Calculated properties

formula	symmetry	method	optical permittivity ε_opt	observed
trigonal Se	P3221	HSEsol	8.71	electronic permittivity = 11.6 (gray (trigonal), along c, high frequency)